HSE06 run on PbZrO3 (Pbam), interstitial C finished: nearest-neighbour C–O distance, charge state +4 = 1.27 angstrom, nearest-neighbour C–O distance, charge state -2 = 1.45 angstrom